Calculated properties

We ran r2SCAN meta-GGA on LiLuS2 in R-3m, rhombohedral (-4.5% (0001) biaxial strain, out-of-plane dimension fixed) and found that its hole mass (harmonic mean over directions) is 0.523 m_e, its energy relative to the unstrained cell is 43.87 meV/atom and its mean in-plane stress, positive in tension is -8.838 GPa.
We ran DFT (PBEsol) on BiNbO4 in Cmc21 and found that its hole mass (harmonic mean over directions) is 1.442 m_e.